Calculated properties

When a surface Si atom (bonded to 3 Si, and to N of the adsorbate; 0.2 Å below the adsorbate-free surface's top heavy atom) beside reacted Ta(NtBu)(NEt2)3 (split into C12H29N3Ta (on Si) and C4H10N (on Si)) on bare Si(100), with buckled dimers (p(2×2)) (coverage 0.42 per nm²) is calculated with r²SCAN ΔSCF on r²SCAN+rVV10 geometries (remark: its lab check passed, but had no case like this; other products may be lower), the binding energy Eb of the silicon 2p3/2 level with respect to the vacuum level of the surface without adsorbates (calibrated to one measured line) is 104.39 eV, the Si 2p3/2 CLS relative to the substrate component is 0.14 eV, the Si 2p3/2 BE shift from the substrate line (initial-state part only) is -0.07 eV and the final-state component of the Si 2p3/2 CLS (referenced to the substrate line) is 0.21 eV.